First-principles data

formula; symmetry; system; functional; remark; result; expt.
rhombohedral CaLuSeS; No. 160; -; HSE06; -; average volume per atom 22.4 Å³ per atom; -
monoclinic In3GaSe2S2; No. 8; at 3 GPa; HLE16; -; calculated minimum vertical band gap 1.519 eV; -
tetragonal VNi6Cd; No. 123; -; PBEsol+SOC; -; calculated energy gap 0.00 eV; -
half-Heusler NbCoGe; -; -; r²SCAN; -; static dielectric constant κ 31.9; -
triclinic Ti2S4Br3Cl; No. 1; on the lattice of Hf2S4Br3Cl; r²SCAN+D3(BJ); -; lowest q = 0 optical phonon frequency ν_opt (minus sign if imaginary) 70.34 1/cm; -
Au2Ga2Se3Te; C2; -; rev-vdW-DF2; -; average volume per atom 26.3 Å³ per atom; -
orthorhombic sodium tetrachloromercurate(II) (Na2HgCl4); No. 65; -; HSE06+BSE; -; binding energy of the first direct exciton 1.392 eV; -
cubic beryllium telluride (BeTe); No. 216; +1.5% biaxial strain in the (111) plane, other dimensions held; TM; -; calculated minimum vertical band gap 3.639 eV; unstrained BeTe (zinc blende, F-43m): smallest direct gap 4.1 eV (300 K, optical reflection)
trigonal Ba2Ca2O2SeTe; No. 156; -; PBEsol; -; CBM effective mass 0.34 m_0; -
tetragonal K2AlGaTe4; No. 121; -; LDA; -; calculated minimum vertical band gap 1.054 eV; -
triclinic AlPOSe3; No. 1; -; r²SCAN; doubtful; CBM effective mass 0.83 m_0; -
rhombohedral La2Rh; No. 166; -1.6% biaxial strain in the (0001) plane; r²SCAN; -; "electronic density of states near the Fermi level (within about 0.2 eV) 1.014 states/eV per atom; average electron speed at the Fermi level 3.584 10⁵ m/s; E(ε) − E(0) 2.169 meV atom⁻¹; average in-plane normal stress (+ tensile, − compressive) -0.835 GPa"; -
In2Al5As4Bi3; R3m; -; optB88-vdW; -; calculated energy gap 0.00 eV; -
cubic Ba2TiPtO6; No. 225; -; PET-OMat-S (machine-learned potential); without LO-TO splitting; top zone-centre optical mode 702 1/cm; -
cubic BaSrNi2O6; No. 225; -; HSE06; doubtful; "electronic density of states near the Fermi level (within about 0.4 eV) 0.301 states/eV per atom; maximum zone-centre phonon frequency ω_max of the modelled cell 416.7 1/cm"; -
tetragonal YFe2Ga2C; No. 123; -; r²SCAN; -; lowest q = 0 optical phonon frequency ν_opt (minus sign if imaginary) 133.9 1/cm; -
monoclinic YIn2BiSeS3; No. 6; -; PET-OMAD-S (machine-learned potential); without LO-TO splitting; top zone-centre optical mode 240 1/cm; -
monoclinic B2Al2NP3; No. 5; -; PET-OMat-S (machine-learned potential); -; formation energy per atom -0.42 eV atom⁻¹; -
orthorhombic PrIrPt; No. 74; -; r²SCAN; -; average volume per atom 18.9 Å³ per atom; -
tetragonal LaAu2Zn2; No. 139; -; HISS+SOC; -; lowest q = 0 optical phonon frequency ν_opt (minus sign if imaginary) 61.09 1/cm; -
RuPt2Cd; P4/mmm; -; PET-OMAD-S (machine-learned potential); -; lowest q = 0 optical phonon frequency ν_opt (minus sign if imaginary) 80.05 1/cm; -
Nb5VC6; P-3m1; -; PET-OMat-S (machine-learned potential); -; incompressibility 286 GPa; -
orthorhombic Zn4AlGa3O10; No. 42; -; r²SCAN+rVV10; -; formation energy per atom -1.90 eV atom⁻¹; -
rhombohedral ScAuO2; No. 166; -; GW (G0W0@HSE06); -; calculated minimum vertical band gap 3.313 eV; -